Calculated properties

When the etch step (*O)2SiF2 + HBr(g) → (*O)SiBrF2 + *OH (HBr breaking the Si-O back bond; once the site has reacted with 1 HF) on a-SiO2 with 4.1 surface OH sites per nm² (Si site with initial bond lengths Si-F 1.57, 1.58 Å and Si-O 1.60, 1.61 Å, breaking the 1.61 Å bond, 1.45 nm² cell) is calculated with HSE06-D3(BJ)//r2SCAN+rVV10 (remark: r2SCAN+rVV10 missed its lab check on barriers; one patch of a glass that a learned potential made; one site of one small amorphous model; the surface is metastable, as it has a lower form), the forward barrier from the adsorbed state is 1.37 eV, the TS energy relative to isolated reactants is 0.90 eV and the backward activation energy Ea,b is 0.89 eV.